Computed values

CoSi₂(110) (Fm3̄m) on TiPtGe(110) (F4̄3m)
functional: r2SCAN+rVV10
remark: this method failed a lab check: work of separation
interface separation energy: 3.34 J/m^2

CsF(100) (Fm3̄m) on PbZrO₃(001) (Pbam)
functional: r2SCAN+rVV10
interface separation energy: 1.56 J/m^2
minimum atom–atom distance between film and substrate: 2.20 angstrom
interfacial dipole: -2.00 eV

Ti₄N₅ [I4/m, no. 87]
functional: DFT-r2SCAN
rigidity modulus: 169 GPa
modulus of elasticity: 409 GPa

Ti(0001) (P6₃/mmc) on InGaAs₂(100) (P4̄m2) [zincblende (110)]
functional: r2SCAN+rVV10
remark: this method failed a lab check: work of separation
interface separation energy: 2.70 J/m^2

BiSc₀.₅Al₀.₅O₃/LaSc₀.₂₅Al₀.₇₅O₃ interface, pseudomorphic on SrTiO₃(001)
functional: a dielectric-dependent hybrid + spin-orbit coupling
remark: this method failed a lab check: barrier for electrons
conduction band discontinuity ΔEc (positive if higher in LaSc0.25Al0.75O3): 1.87 eV

Co₂FeSi(110) (Fm3̄m) on CoSi₂(110) (Fm3̄m)
functional: r2SCAN+rVV10
interface separation energy: 3.73 J/m^2
minimum atom–atom distance between film and substrate: 2.41 angstrom
work function of Co₂FeSi minus that of CoSi₂: 0.0597 eV

HfS₂(0001) (P3̄m1) with a Ba₃V₂O₈(0001) (R3̄m) overlayer
functional: r2SCAN+rVV10 with HSE06 band edges
valence band discontinuity ΔEv (positive if higher in Ba₃V₂O₈): 0.740 eV
conduction band discontinuity ΔEc (positive if higher in Ba₃V₂O₈): 4.24 eV

P42/mnm MoO2(101) on R-3 CaPdF6(01-12)
functional: r2SCAN+rVV10 with HSE06 band edges
remark: this method failed a lab check: a barrier's change between two metals on one substrate
n-type Schottky barrier height: 1.22 eV
p-type Schottky barrier height: 3.22 eV